compound; space group; case; theory; remark; peak relaxation-time-normalized power factor at room temperature [×10¹⁰ W/(m K² s)]; peak relaxation-time-normalized power factor at 600 K [×10¹⁰ W/(m K² s)]; peak relaxation-time-normalized power factor at 900 K [×10¹⁰ W/(m K² s)]
monoclinic Sr2P2Se6; P21/c; n-type conduction; HSE06 + spin-orbit coupling; -; 14; 27; 32
talc-1A (Mg3Si4O10(OH)2); -; n-type conduction; HSE06 + spin-orbit coupling; -; 2.9; 8.1; 15
wurtzite InAs; P63mc; electrons; r2SCAN + spin-orbit coupling; The undoped crystal's own electrons and holes change the coefficient by 10 μV/K or more up to 10¹⁸ per cm³ at 600 K and up to 10¹⁸ at 900 K, and the second set's often at heavier doping and lower temperature too. Those values hang on the gap, and on giving electrons and holes the same relaxation time. r2SCAN usually makes a gap too narrow. HSE06 gives these bands a gap of 0.36 eV; 0.45; 1.5; 3.3
triclinic Ba2V2O7 (barium pyrovanadate); P-1; p-type carriers; HSE06 + spin-orbit coupling; -; 9.6; 9.1; 8.8
rock-salt holmium bismuthide; -; n-type conduction; r2SCAN + spin-orbit coupling; The undoped crystal's own electrons and holes change the coefficient by 10 μV/K or more up to 10²¹ per cm³ at 300 K, up to 10²¹ at 600 K and up to 10²¹ at 900 K, and the second set's often at heavier doping and lower temperature too. Those values hang on the overlap, and on giving electrons and holes the same relaxation time. r2SCAN can close a real gap. In the DFT code and without spin-orbit coupling, HSE06 gives these bands no gap; 1.2; 4.7; 9.9
RbSb2(PO4)(SO4)2; P-1; electrons; HSE06 + spin-orbit coupling; -; 6.9; 13; 17
orthorhombic Mg2ZnSeS2; Cmc21; n-type conduction; HSE06 + spin-orbit coupling; -; 1.9; 5.4; 9.6
tetragonal Pt3Sb; I4/mmm; n-type conduction; r2SCAN + spin-orbit coupling; The undoped crystal's own electrons and holes change the coefficient by 10 μV/K or more up to 10²¹ per cm³ at 300 K, up to 10²¹ at 600 K and up to 10²¹ at 900 K, and the second set's often at heavier doping and lower temperature too. Those values hang on the overlap, and on giving electrons and holes the same relaxation time. HSE06 gives these bands no gap; 0.24; 0.47; 1.5